crystal	case	functional	remark	result
exit-channel complex of the gas-phase MoO$_{2}$I$_{2}$ + AlH$_{3}$ → MoH(O)$_{2}$I + AlH$_{2}$I ligand exchange	spin singlet	ωB97X-D3(BJ)	-	ΔS with respect to the free reactants at 298 K and 1 bar -147.4 J/(mol K); additional inter-reactant O–Al bond distance 1.80 angstrom; Mayer bond order (MBO) of the additional O–Al bond linking the reactants 0.77; sum of Hirshfeld atomic charges Σq over the fragment from reactant 1 0.01 e
reactant complex of the gas-phase reaction Ru(cyclo[CHCHCHCHN])(EtCp) + Si(OH)4 → Ru(OSi(OH)3)(EtCp) + cyclo[CHCHCHCHNH]	singlet; second reactant: a molecular model of a silanol, in a model with no Si-H; surface modeled: silica	ωB97X-D3(BJ)	-	ΔS with respect to the free reactants at 298 K and 1 bar -176.3 J/(mol K); sum of Hirshfeld atomic charges Σq over the fragment from reactant 1 0.11 e
the product complex of the gas-phase abstraction Ir(MeCp)(chd) + O → Ir(cyclo[C(CH2)CHCHCHCH])(chd) + OH	triplet; chd: 1,3-cyclohexadiene	ωB97X-D3(BJ)	-	ΔS with respect to the free reactants at 298 K and 1 bar -118.7 J/(mol K); additional inter-reactant Ir–O bond distance 1.95 angstrom; Mayer bond order (MBO) of the additional Ir–O bond linking the reactants 0.91; sum of Hirshfeld atomic charges Σq over the fragment from reactant 1 0.35 e; α minus β electron population on the first reactant's atoms 1.93
intermediate complex on the reactant side of the transition state for the gas-phase insertion RuOF$_{4}$ + SiH$_{2}$ → RuO(SiH$_{2}$F)F$_{3}$	spin singlet	ωB97X-D3(BJ)	spin-contaminated	ΔS with respect to the free reactants at 298 K and 1 bar -113.5 J/(mol K); sum of Hirshfeld atomic charges Σq over the fragment from reactant 1 -0.27 e; magnitude of the net spin population on the first reactant's atoms 0.92
NbF$_{5}$···SiH$_{3}$N(CH$_{3}$)$_{2}$ reactant complex on the gas-phase ligand-exchange pathway to Nb(N(CH$_{3}$)$_{2}$)F$_{4}$ + SiH$_{3}$F	spin singlet	ωB97X-D3(BJ)	-	ΔS with respect to the free reactants at 298 K and 1 bar -188.1 J/(mol K); sum of Hirshfeld atomic charges Σq over the fragment from reactant 1 -0.19 e
the product complex of the gas-phase abstraction WCl6 + CH3 → WCl5 + CH3Cl	doublet	ωB97X-D3(BJ)	-	ΔS with respect to the free reactants at 298 K and 1 bar -107.7 J/(mol K); sum of Hirshfeld atomic charges Σq over the fragment from reactant 1 -0.15 e; α minus β electron population on the first reactant's atoms 1.00
initial complex formed between MoBr$_{4}$ and SiH$_{4}$ in the gas phase before the oxidative-addition step that yields MoH(SiH$_{3}$)Br$_{4}$	triplet state	ωB97X-D3(BJ)	-	ΔS with respect to the free reactants at 298 K and 1 bar -122.3 J/(mol K); sum of Hirshfeld atomic charges Σq over the fragment from reactant 1 -0.05 e; α minus β electron population on the first reactant's atoms 1.97
prereaction complex for gas-phase formation of Nb(NH$_{2}$NH)I$_{4}$ and HI from NbI$_{5}$ and N$_{2}$H$_{4}$ by protonolysis	spin singlet	ωB97X-D3(BJ)	-	ΔS with respect to the free reactants at 298 K and 1 bar -183.6 J/(mol K); sum of Hirshfeld atomic charges Σq over the fragment from reactant 1 -0.41 e